Simulation summary

OFR2 gives the point defect V_W^× in WTaSe4 in Pmma (24-atom simulation cell) (remark: doubtful: the cells may differ in a second way, such as a distortion that only some of them made, so their differences needn't come from the stated change) a N(E) within ~0.4 eV of E_F of 0.403 states/eV per atom. WC predicts that the point defect Te_Rh^× in RhKTe2 in R-3m (28-atom simulation cell) has a theoretical width of the largest electronic gap close to E_F of 0.540 eV and a theoretical energy separation between the highest filled and lowest empty states of 0.000 eV. MACE-MPA-0 (machine-learned potential) gives Se substituting for Br (site 1 of 2) in Sc4BBr3Cl2 in P-1 (1 in 9) a substitution energy of 0.30 eV. N12 gives Cl substituting for Se (site 3 of 7) in InGa7TeSe7 in P3m1 (1 in 21) (remark: doubtful) a total magnetic moment per cell of 0.217 Bohr magnetons and a largest local spin magnetic moment μ_spin of 0.016 Bohr magnetons. PET-OMAD-S (machine-learned potential) gives the (001) face of RuMo2Te4 in P-1 (slab thickness = 14.1 Å) a surface energy per unit area of 0.22 J m-2. DFT (PBEsol) predicts that the (001) face of Zr8Si in I4/mmm (slab thickness = 8.4 Å) has a surface energy per unit area of 1.73 J m-2. vdW-DF-C09 predicts that Sn4In3AlBa4H4 in P3m1 (remark: doubtful: it includes the strain energy of another functional's geometry) has an E_mix (ref. BaInSnH and BaAlSnH, both P3m1) of 1.106 meV per atom. r2SCAN meta-GGA predicts that the point defect Ti_V in tetragonal VLaO4 in I4_1/amd (substituted fraction x = 1/6) has a lattice parameter along the a axis of 7.467 angstrom, a length of lattice vector c of 6.593 angstrom, an average distance from the impurity site to the 4 nearest atoms of 1.812 angstrom and a volumetric strain based on volume per atom of 0.755 %. MACE-MPA-0 (machine-learned potential) gives Cu3Ni4 in I4/mmm a lowest Γ-point phonon frequency excluding acoustic modes (imaginary reported as negative) of 80.67 cm-1. DFT-LDA predicts that the point defect V_Ti^× in Ti2LaBa2O7 in I4/mmm (relative to the pure elements, supercell of 24 atoms) (remark: doubtful: it includes the strain energy of another functional's geometry) has an energy of formation of 9.81 eV. optB88-vdW predicts that a (100)-oriented film of Al4Cu2Co (around 12 Å in thickness, indices relative to the ordered structure's axes, outermost Al exchanged for Sn) has an E_vac − E_F of 4.24 eV. DFT-LDA gives the point defect Cu_In in In2S3 in R-3c (substituted fraction x = 1/12) a total magnetic moment per cell of 0.001 Bohr magnetons and a largest local spin magnetic moment μ_spin of 0.000 Bohr magnetons. DFT-LDA predicts that Ba substituting for Cs in CsCl2 in I4/mmm (1 in 10) (remark: doubtful: it includes the strain energy of another functional's geometry) has a substitution energy of -2.40 eV. HSE06 hybrid DFT gives the (100) surface of SrPdRuGe2 in I-4m2 (6.3 Å film) (remark: doubtful: it includes the strain energy of another functional's geometry) a surface energy per unit area of 1.33 J m-2. DFT (PBEsol) gives the point defect Br_Se in InNi5Se in P4/mmm (substituted fraction x = 1/4) a substitution energy of 2.10 eV. r2SCAN meta-GGA gives the point defect Co_Ru in Ga5RuY in P4/mmm (substituted fraction x = 1/4) a N(E) within ~0.4 eV of E_F of 0.305 states/eV per atom. HISS+SOC gives the (11-20) face of Al5As3Sb2 in R3m (slab thickness = 8.3 Å) (remark: doubtful: it includes the strain energy of another functional's geometry) a surface energy per unit area of 0.72 J m-2. r2SCAN meta-GGA predicts that the point defect V_Zn^× (site 3 of 4) in Zn4Mg3S7 in Cm (42-atom simulation cell) has a total magnetic moment per cell of 2 Bohr magnetons and a largest local spin magnetic moment μ_spin of 0.273 Bohr magnetons. DFT (PBEsol) gives the point defect O_C (next to 3 Hf and 3 Zr) in ZrHf3C2N2 in R3m (substituted fraction x = 1/8) a substitution energy of -3.17 eV. r2SCAN meta-GGA gives the point defect Nb_Zr (13-fold site) in Ni2Zr3Si4 in C2/m (substituted fraction x = 1/9) a N(E) within ~0.4 eV of E_F of 0.386 states/eV per atom. r2SCAN+rVV10 predicts that the (001) surface of ScVO3 in Pnma (5.0 Å film) has a VBM depth below vacuum of 4.11 eV. DFT (PBEsol) gives VTiC in I4_1md a formation energy of -0.57 eV per atom. r2SCAN+rVV10 predicts that a neutral Se vacancy (site 5 of 6) in W3ReS2Se6 in Pm (24-atom cell) has a N(E) within ~0.4 eV of E_F of 0.153 states/eV per atom. r2SCAN meta-GGA gives the point defect Pd_Ag in Al3CuAg in P-3m1 (substituted fraction x = 1/8) a substitution energy of -2.36 eV.